DFT results

[r2SCAN+DMFT at 600 K with a fixed double counting] TiMnCo4Zn2 [P4/mmm], double counting: fixed, bands: r2scan, kelvin: 600 (remark: sensitive to the assumed scattering): paramagnet's power factor at 600 K by DMFT = 0.0 μW/(cm K²)
[r2SCAN+DMFT at 600 K with U = 4 eV] Mg2IrTcO6 [Pc], u: 4.0, double counting: following, bands: r2scan, kelvin: 600 (remark: with mostly assumed scattering): paramagnet's power factor at 600 K by DMFT = 3.1 μW/(cm K²), paramagnet's electronic thermal conductivity at 600 K by DMFT = 3.9 W/(m K)